DFT results

HfPbSe₂Te₂, two-dimensional crystal, lattice fixed to that of HfSnTe₂Se₂
functional: DFT-HSE06
calculated bandgap energy: 0.00 eV

ordered Ge₀.₅Si₂.₅N₄ [I-4], -0.8% biaxial strain parallel to (001)
functional: GFN1-xTB (tight binding)
calculated bandgap energy: 3.78 eV

tin molybdenum sulfide Sn₃MoS₈ [P-6m2]
functional: r2SCAN+D3(BJ)
heat of formation: -0.40 eV atom⁻¹

yttrium nickel phosphide YNi₂P₂ [I4/mmm]
functional: DFT-PBE
ρλ product along [001]: 12.85 10⁻¹⁶ Ω m²